Simulation summary

According to transition-state theory on r2SCAN+rVV10, the reaction C2H6ClOSi* + H* → C2H7ClOSi at a full inhibitor layer of dichlorodimethylsilane (bound by SiMe2Cl2 + H* → SiC2H6Cl* + HCl; 2.8 per nm²) on amorphous SiO2 surface bearing 4.1 OH groups per nm² (1.45 nm² cell) (remark: this method missed its lab check on layers' densities and losses; one patch of a glass that a learned potential made; the loss may only thin the layer; the slab has a lower form) has a log10(r_net / s⁻¹) per site at 150 °C, competing reactions neglected of -10.3, a log10(r_net / s⁻¹) per site at 250 °C, competing reactions neglected of -5.6, a log10(r_net / s⁻¹) per site at 350 °C, competing reactions neglected of -2.7 and a log10(r_net / s⁻¹) per site at 450 °C, competing reactions neglected of -0.6.